Calculated properties

Formula  Symmetry  Theory  Bulk modulus B_0 [GPa]
Y3InPN3  P4/mmm  SevenNet-0 (machine-learned potential)  114